First-principles data

| formula | case | method | remark | stable charge across the gap of amorphous In3GaZn2O8 [e] |
|---|---|---|---|---|
| a-Al₂O₃/a-In₃GaZn₂O₈ interface with a nearby oxygen vacancy | 1.1 Å into the amorphous In3GaZn2O8 from interface 1, at a site bonded to 1 Ga + 1 In + 1 Zn | TASK | one site in one model; shallow levels aren't counted; a lower structure may be missing | 2 |